DFT results

Compound  Symmetry  Functional  Calculated hydrostatic band-gap deformation potential (∂Eg/∂ ln V) [eV]  Hydrostatic pressure coefficient of Eg [meV per GPa]  Calculated volume deformation potential of the minimum direct band gap [eV]
NaPb2SbTe4  #12  r²SCAN+rVV10  1.40  -39.7  1.27